Compound; System; Functional; Remark; log10(net TOF / s⁻¹) at 150 °C, without competing reactions; log10(net TOF / s⁻¹) at 250 °C, without competing reactions; log10(net TOF / s⁻¹) at 350 °C, without competing reactions
pristine amorphous Al2O3; "reaction [C6H6N]* + Ru(tmm)(CO)3 → [C6H6N]Ru(tmm)(CO)2* + CO (Ru(tmm)(CO)3 = tricarbonyl(trimethylenemethane)ruthenium) at a full inhibitor layer of aniline (bound by aniline → C6H6N* + H*; 2.7 per nm²), less one molecule per cell,, lateral cell area 1.11 nm², under 10 Pa of gas"; transition-state theory on optB88-vdW//r2SCAN+rVV10; "not checked against measurements; from a constrained structure, not a true saddle; one patch of a glass that a learned potential made; with estimated vibrations"; -17.6; -14.0; -11.7